DFT results

formula, case, method, remark, result
Si0.5Ge0.5(100)-(2×1) slab with every dimer atom bonded to a single H, "etch step (*Ge)2(*SiH)GeF + HF(g) → (*Ge)2GeF2 + *SiH2 (HF breaking the Ge-Si dimer bond), surface area of 1.22 nm² per cell", r2SCAN+rVV10, this method missed its lab check on barriers; one random arrangement of the alloy, activation barrier (from the adsorbed state) 1.53 eV; transition-state energy (relative to the separated reactants) 1.05 eV; reverse barrier 1.87 eV
amorphous SiO2 with 4.1 OH per nm², "etch step (*O)SiF3 + HF(g) → *OH + SiF4(g) (HF breaking the last Si-O back bond; once the site has reacted with 1 HF), at a site where one Si atom starts bonded to F at 1.56, F at 1.57, F at 1.57, O at 1.59 Å, 1.45 nm² cell", r2SCAN+rVV10, "this method missed its lab check on barriers; one patch of a glass that a learned potential made; one site of one small amorphous model; the saddle covers only part of the step; the surface is metastable, as it has a lower form", activation barrier (from the adsorbed state) 1.42 eV; transition-state energy (relative to the separated reactants) 0.64 eV; reverse barrier (from the adsorbed products) 1.08 eV
β-Si3N4(0001) with 6.0 OH and 6.0 NH per nm², "etch step (*N)SiF3 + HF(g) + H2O(g) → *NH + H2O(g) + SiF4(g) (HF breaking the last Si-N back bond, with H2O as the proton's relay; once the site has reacted with 2 HF), 1.50 nm² cell", RPBE//r2SCAN+rVV10, "r2SCAN+rVV10 missed its lab check on barriers; the surface is metastable, as it has a lower form", activation barrier (from the adsorbed state) 1.49 eV; transition-state energy (relative to the separated reactants) 0.97 eV; reverse barrier (from the adsorbed products) 2.23 eV
clean stepped Si(001)-2×1 with rebonded SB steps, "reaction GeH4(g) → GeH3* + H* (dissociative adsorption) at two neighbouring rebonded atoms at a step's foot (bare Si and bare Si), A = 4.73 nm² per surface cell", rev-vdW-DF2//r2SCAN+rVV10, "r2SCAN+rVV10 missed its lab check on barriers; other bonds change too; the steps were kept buckled, though a level form with spins is lower in some methods", activation barrier (from the adsorbed state) 0.22 eV
AlN(0001) with 3/4 ML NH2 and 1/4 ML NH3 on the top-layer Al atoms, "reaction N-H* + Ru(cymene)(chd) → N-Ru(cymene)(chd·H)* (Ru(cymene)(chd) = (1,3-cyclohexadiene)(p-cymene)ruthenium), A = 1.00 nm² per cell", r2SCAN+rVV10, this method missed its lab check on barriers; a higher saddle may lie on the way; a lower path may exist; crowded by its periodic images; the polar slab has an unscreened field, activation barrier (from the adsorbed state) 2.23 eV; transition-state energy (relative to the separated reactants) 1.35 eV
"clean strained-Ge (001) surface (2×1, +1.5% in-plane strain)", "reaction AsH3(g) → AsH2* + H* (dissociative adsorption) at the two atoms of one dimer (bare Ge and bare Ge), A = 2.64 nm² per surface cell", HSE06-D3(BJ)//r2SCAN+rVV10, r2SCAN+rVV10 missed its lab check on barriers, activation barrier (from the adsorbed state) 0.76 eV; transition-state energy (relative to the separated reactants) -0.19 eV; reverse barrier 1.65 eV
pristine monoclinic ZrO2(-111), "etch step Cl2(g) → Cl (on 1 O and 1 Zr) + Cl (on 2 Zr) (Cl2 breaking its Cl-Cl bond), surface area of 1.33 nm² per cell", r2SCAN+rVV10, not checked against measurements; no saddle was found; the barrier from the intact adsorbed state is unknown, activation barrier (from the start of the path) 0.00 eV
hydrogen-free silicon oxycarbide glass with 9 atomic percent carbon (simulated as Si42C10O64), "reaction Si-O + H2O → Si-OH + H-O of one molecule with one Si-O bond, attack on Si bonded to 3 O and 1 C, cleaving one typical 1.63 Å bond to O that bridges 2 Si at 139°", r2SCAN+rVV10, "barely checked against measurements; the glass is a bond-switching model; other bonds change too; probably about 0.2 eV too low, to judge by coupled cluster on molecules; the highest of 3 saddles; includes the molecule's move from another atom, where it may react more easily", activation barrier (from the molecule's lowest state beside the bond) 1.49 eV